C6Nb5Sc [#12] by DFT (r2SCAN) → second-order elastic constant C11 561 GPa, second-order elastic constant C12 141 GPa, second-order elastic constant C13 164 GPa, second-order elastic constant C22 564 GPa, second-order elastic constant C23 165 GPa, second-order elastic constant C33 537 GPa
C10H18O4 [#2] by r²SCAN+rVV10 → second-order elastic constant C11 15.7 GPa, second-order elastic constant C12 11.7 GPa, second-order elastic constant C13 9.6 GPa, second-order elastic constant C22 28.0 GPa, second-order elastic constant C23 11.3 GPa, second-order elastic constant C33 27.7 GPa
BiNiCrO5 [P-1] by r²SCAN+U → second-order elastic constant C11 133 GPa, second-order elastic constant C12 45.1 GPa, second-order elastic constant C13 42.9 GPa, second-order elastic constant C22 136 GPa, second-order elastic constant C23 45.0 GPa, second-order elastic constant C33 115 GPa
F3InZn [#221] by DFT (r2SCAN) → second-order elastic constant C11 125 GPa, second-order elastic constant C12 66.0 GPa, second-order elastic constant C44 31.5 GPa
FeMgO14P4V [#1] by r²SCAN+U → second-order elastic constant C11 148 GPa, second-order elastic constant C12 48.2 GPa, second-order elastic constant C13 44.4 GPa, second-order elastic constant C22 134 GPa, second-order elastic constant C23 49.8 GPa, second-order elastic constant C33 113 GPa
AgCs2P [#63] by r²SCAN+rVV10 → second-order elastic constant C44 19.8 GPa, second-order elastic constant C55 5.4 GPa, second-order elastic constant C66 2.5 GPa
AsNiZr2 [#11] by DFT (r2SCAN) → second-order elastic constant C11 283 GPa, second-order elastic constant C12 98.6 GPa, second-order elastic constant C13 90.4 GPa, second-order elastic constant C22 252 GPa, second-order elastic constant C23 114 GPa, second-order elastic constant C33 225 GPa
CuSc3Si3 [#12] by DFT (r2SCAN) → second-order elastic constant C11 216 GPa, second-order elastic constant C12 67.4 GPa, second-order elastic constant C13 49.8 GPa, second-order elastic constant C22 201 GPa, second-order elastic constant C23 70.3 GPa, second-order elastic constant C33 219 GPa
Fe4Mo6O24Zn3 [#2] by r²SCAN+U → second-order elastic constant C44 24.4 GPa, second-order elastic constant C55 22.9 GPa, second-order elastic constant C66 23.9 GPa, second-order elastic constant C14 -1.2 GPa, second-order elastic constant C15 -16.3 GPa, second-order elastic constant C16 1.0 GPa
Gd3La5O12 [#1] by DFT (r2SCAN) → second-order elastic constant C44 50.5 GPa, second-order elastic constant C55 44.6 GPa, second-order elastic constant C66 43.7 GPa, second-order elastic constant C14 -0.1 GPa, second-order elastic constant C15 -0.2 GPa, second-order elastic constant C16 -0.1 GPa
Au2Cu2In [#12] by DFT (r2SCAN) → second-order elastic constant C44 36.9 GPa, second-order elastic constant C55 25.2 GPa, second-order elastic constant C66 44.8 GPa, second-order elastic constant C15 12.3 GPa, second-order elastic constant C25 -1.5 GPa, second-order elastic constant C35 -15.9 GPa
As2GeNi8 [#12] by DFT (r2SCAN) → second-order elastic constant C46 10.5 GPa
Ca2Ge3Li [#58] by DFT (r2SCAN) → second-order elastic constant C11 107 GPa, second-order elastic constant C12 25.3 GPa, second-order elastic constant C13 24.7 GPa, second-order elastic constant C22 100 GPa, second-order elastic constant C23 15.5 GPa, second-order elastic constant C33 98.3 GPa
Al2NbZr [#62] by DFT (r2SCAN) → second-order elastic constant C11 176 GPa, second-order elastic constant C12 88.9 GPa, second-order elastic constant C13 84.7 GPa, second-order elastic constant C22 176 GPa, second-order elastic constant C23 107 GPa, second-order elastic constant C33 186 GPa
CuTe2Y [#10] by r²SCAN+rVV10 → second-order elastic constant C11 92.0 GPa, second-order elastic constant C12 32.3 GPa, second-order elastic constant C13 28.4 GPa, second-order elastic constant C22 95.4 GPa, second-order elastic constant C23 29.2 GPa, second-order elastic constant C33 86.6 GPa
GeIrU [#62] by DFT (r2SCAN) → second-order elastic constant C11 198 GPa, second-order elastic constant C12 91.7 GPa, second-order elastic constant C13 110 GPa, second-order elastic constant C22 249 GPa, second-order elastic constant C23 164 GPa, second-order elastic constant C33 246 GPa